First-principles data

Compound & Space group & System & Theory & Remark & Result \\
\hline
VCrO$_3$ & R$\bar{3}$c & randomly mixed alloy & r2SCAN+U & - & average magnitude of the local V spin moment (atomic spheres) 1.47 μB; average magnitude of the local Cr spin moment (atomic spheres) 2.40 μB \\
W$_{1-x}$Cr$_x$ (x = 0.5) & Im$\bar{3}$m & randomly mixed alloy & DFT-r2SCAN & - & average magnitude of the local W spin moment (atomic spheres) 0.44 μB; average magnitude of the local Cr spin moment (atomic spheres) 1.89 μB \\
ZrFe$_x$Co$_{1-x}$Si (x = 0.5) & Pnma & randomly mixed alloy & DFT-r2SCAN & - & average magnitude of the local Zr spin moment (atomic spheres) 0.06 μB; average magnitude of the local Fe spin moment (atomic spheres) 2.33 μB; average magnitude of the local Co spin moment (atomic spheres) 0.76 μB \\
Ni1.5Co0.5GeO4 & Fd-3m & random alloy & r2SCAN+U & - & average magnitude of the local Co spin moment (atomic spheres) 2.61 μB; average magnitude of the local Ni spin moment (atomic spheres) 1.70 μB; average magnitude of the local O spin moment (atomic spheres) 0.07 μB \\
V1.5Cr1.5S4 & C2/m & random alloy & DFT-r2SCAN & - & average magnitude of the local Cr spin moment (atomic spheres) 2.62 μB; average magnitude of the local V spin moment (atomic spheres) 1.89 μB \\
Mn0.233Ga0.767Ni & Pm-3m & random alloy & DFT-r2SCAN & - & average magnitude of the local Mn spin moment (atomic spheres) 3.75 μB; average magnitude of the local Ni spin moment (atomic spheres) 0.23 μB \\
Gd1.5Y1.5GaO6 & Cmc21 & random alloy & DFT-r2SCAN & - & average magnitude of the local Gd spin moment (atomic spheres) 6.84 μB \\
Pt$_x$Mo$_{1-x}$Se$_2$ (x = 0.75) & P$\bar{3}$m1 & randomly mixed alloy & r2SCAN+rVV10 & - & average magnitude of the local Mo spin moment (atomic spheres) 0.56 μB \\
Bi1.917Ru0.083Te3 & R-3m & random alloy & r2SCAN+rVV10 & - & average magnitude of the local Ru spin moment (atomic spheres) 0.64 μB \\
(Bi$_x$Cr$_{1-x}$)$_2$S$_3$ (x = 0.875) & P1 & randomly mixed alloy & r2SCAN+rVV10 & The cell didn't keep the structure that is given, since its atoms moved up to 1.4 Å from their sites, so its values are those of a distorted form & average magnitude of the local Cr spin moment (atomic spheres) 2.75 μB \\
Mo0.5Co1.5B & I4/mcm & random alloy & DFT-r2SCAN & - & average magnitude of the local Co spin moment (atomic spheres) 1.32 μB; average magnitude of the local Mo spin moment (atomic spheres) 0.12 μB \\
Be$_x$Mn$_{1-x}$Se (x = 0.75) & F$\bar{4}$3m & randomly mixed alloy & DFT-r2SCAN & - & average magnitude of the local Mn spin moment (atomic spheres) 4.21 μB \\
Cu$_2$Cd$_{0.5}$Mn$_{0.5}$GeS$_4$ & Pmn2$_1$ & randomly mixed alloy & DFT-r2SCAN & - & average magnitude of the local Mn spin moment (atomic spheres) 4.17 μB \\
(Fe$_x$Pd$_{1-x}$)$_2$MnAl (x = 0.25) & I4/mmm & randomly mixed alloy & DFT-r2SCAN & - & average magnitude of the local Fe spin moment (atomic spheres) 2.34 μB; average magnitude of the local Mn spin moment (atomic spheres) 3.88 μB \\
Mn$_x$Ga$_{1-x}$Ni (x = 0.5) & Pm$\bar{3}$m & randomly mixed alloy & DFT-r2SCAN & The cell didn't keep the structure that is given, since it was strained by 7%, so its values are those of a distorted form & average magnitude of the local Mn spin moment (atomic spheres) 3.71 μB; average magnitude of the local Ni spin moment (atomic spheres) 0.59 μB \\
TiAl0.75Ga0.25 & P4/mmm & random alloy & DFT-r2SCAN & - & average magnitude of the local Ti spin moment (atomic spheres) 0.22 μB \\